Simulation summary

Calculations on Ni2Ir [Cmcm] with DFT-r2SCAN yield a width of hyperbolic range of 0.00 eV.